ordered Ga0.5Al0.5As0.75Sb0.25 (No. 35), neutral missing As atom (site 1 of 2), 32 atoms per supercell, pure elements as reference by HSE06 (remark: doubtful: it includes the strain energy of another functional's geometry) → E_f 3.7 eV
As4Ga5InSb2 (No. 156), neutral missing Ga atom (site 2 of 5), 36 atoms per supercell, pure elements as reference by PET-OMat-S+D3(BJ) (machine-learned potential) → E_f 1.7 eV
Hf5RhSb2 (No. 140), (101) slab, 12.2 Å thin film by r2SCAN+SOC → N(E) within ~0.2 eV of EF 0.874 states/eV per atom
FeZn (No. 123), (110) slab, 10.7 Å thin film by PBEsol+DMFT → largest screened d-shell local moment in the paramagnetic phase 2.326 μB, instantaneous d-shell moment (maximum over sites) 2.554 μB
GaIn2Zr (No. 139) by PET-OMAD-S (machine-learned potential) (remark: without LO-TO splitting) → highest Γ-point phonon frequency 186 cm⁻¹
AuBiCs2 (No. 63), neutral Cs self-interstitial, 32 atoms per supercell, pure elements as reference by r2SCAN+D3(BJ)-ATM (remark: doubtful) → E_f 1.1 eV
chalcopyrite GeP2Zn by DD-RSH-CAM → calculated largest energy gap near the Fermi level 1.862 eV, calculated energy gap between occupied and unoccupied states 1.862 eV [observed: band gap = 2.2 eV]
ordered Mg0.75Zn0.25LaSn (No. 12) by PBEsol (remark: doubtful: it relaxed to a cell whose proportions differ from the given one's by over 8%) → formation energy per atom -0.6 eV per atom
GeNb6Pt (No. 200) by HSE06 → N(E) within ~0.4 eV of EF 1.046 states/eV per atom
Al3RuSc3Sn2 (No. 189), (10-10) slab, 18.0 Å thin film by HSE06 → WF 3.5 eV
PuCl3 (P63/m) by PBEsol (remark: doubtful) → N(E) within ~0.4 eV of EF 1.760 states/eV per atom, spin polarization ratio near the Fermi energy 100 %
Ca2FeO6Re (No. 14), (010) slab, 8.3 Å thin film by HSE06 (remark: doubtful) → magnetic moment per atom 0.3 μB/atom
BaMgAu2Zn (I-4m2) by r2SCAN+SOC (remark: doubtful: it includes the strain energy of another functional's geometry) → formation energy per atom -0.6 eV per atom
CaO2 (No. 15), Na-for-Ca substitution, 1 out of 18 by mTASK → total spin magnetic moment of the cell 1 μB, highest spin magnetic moment among all atomic sites 0.126 μB
Ag5In2Sn2 (No. 2), (010) slab, 5.1 Å thin film by PBEsol (remark: doubtful) → N(E) within ~0.2 eV of EF 0.360 states/eV per atom
L10 CoPt (No. 123), Pb-for-Co substitution, 1 out of 16 by r2SCAN (remark: doubtful: it includes the strain energy of another functional's geometry) → substitution energy E_sub 1.1 eV
RuTaTi4 (No. 12) by optB88-vdW (remark: doubtful: it includes the strain energy of another functional's geometry) → formation energy per atom -0.3 eV per atom
Cl4CuLi3 (No. 160), (11-20) slab, 9.5 Å thin film by r2SCAN → electron affinity 2.3 eV
Ir3Al4 (R-3m), neutral Al vacancy (11-fold site), 28-atom cell, Al-rich by AM05 (remark: doubtful: it includes the strain energy of another functional's geometry) → E_f 3.9 eV
CoTa2 (No. 140), (100) slab, 6.1 Å thin film by EAM (force field) → specific surface energy 2.4 J/m²
ordered In0.75Al0.25As (No. 42) by HSE06 → reciprocal of the direction-averaged inverse hole effective mass 0.134 m₀
B2MnO6Ti (No. 148), neutral H at an interstitial site, 40 atoms per supercell by HSEsol → calculated largest energy gap near the Fermi level 1.437 eV, calculated energy gap between occupied and unoccupied states 1.032 eV, total spin magnetic moment of the cell 21 μB, highest spin magnetic moment among all atomic sites 4.450 μB
Al2AuMg8 (No. 71), (001) slab, 21.4 Å thin film by PBEsol → specific surface energy 0.8 J/m²
ordered Sn0.25Si0.25Ge0.5 (No. 38), Sb-for-Si substitution, 1 out of 8 by SCAN+rVV10 → calculated energy gap between occupied and unoccupied states 0.000 eV